Simulation summary

inverse Heusler CoFe2Ge; PET-OMat-S (machine-learned potential); shear modulus (Hill average) 84.34 GPa; Young's modulus (Hill average) 221.8 GPa; elastic constant C11 264.3 GPa; elastic constant C12 167.0 GPa; elastic constant C44 121.9 GPa; Poisson's ratio (Hill average) 0.315
α-PbO2-type GeO2; GGA-PBEsol; shear modulus (Hill average) 132.9 GPa; Young's modulus (Hill average) 336.5 GPa; Poisson's ratio (Hill average) 0.266; longitudinal speed of sound in a polycrystal 8.155 km/s; transverse speed of sound in a polycrystal 4.603 km/s; elastic Debye temperature 726.5 K; vs experimental value: GeO2 (amorphous): Young's modulus 43 GPa, Poisson's ratio 0.21, longitudinal speed of sound 3.61 km/s (290 K); GeO2 (rutile, P42/mnm): shear modulus 150.9 GPa (293 K, Hill average of single-crystal elastic constants, ultrasonic pulse), transverse speed of sound 4.902 km/s (293 K, Hill average of single-crystal elastic constants, ultrasonic pulse); GeO2 (tetragonal, P42/mnm): Debye temperature 870 K
NiPS (space group P21/c); MACE-MPA-0 (machine-learned potential); shear modulus (Hill average) 53.16 GPa; Young's modulus (Hill average) 136.1 GPa; Poisson's ratio (Hill average) 0.280; longitudinal speed of sound in a polycrystal 6.173 km/s; transverse speed of sound in a polycrystal 3.410 km/s; elastic Debye temperature 461.4 K
CoGe2Ir (space group No. 225); PET-OMat-S (machine-learned potential); shear modulus (Hill average) 19.75 GPa; Young's modulus (Hill average) 56.90 GPa; elastic constant C11 192.1 GPa; elastic constant C12 142.7 GPa; elastic constant C44 17.00 GPa; Poisson's ratio (Hill average) 0.440